Calculations on a (10-10)-oriented surface of Nb4V2Mo3 [P-3m1] (7.8 Å slab) with LDA yield a work function φ of 3.64 eV. With HSEsol, we obtain for a (10-10)-oriented surface of SrLa2Cu6 [P6/mmm] (12.8 Å slab) a density of states within about 0.2 eV of the Fermi energy of 0.626 states/eV per atom. Calculations on Sr2IrCo [R3m] with PBEsol+DMFT yield a largest screened d-shell local moment in the paramagnetic phase of 0.905 Bohr magnetons, an instantaneous d-shell moment (maximum over sites) of 1.584 Bohr magnetons and a quasiparticle mass enhancement 1/Z of 1.907. Calculations on a (11-20)-oriented surface of SrGa5 [P6/mmm] (9.1 Å slab) with vdW-DF2 yield a calculated band-gap energy of 0.00 eV.